HSE run on monoclinic Zr₄Fe₂Pd₂Bi₃Sb (space group C2, no. 5) finished: average Pd-site bond length (8 nearest neighbors) = 2.766 Å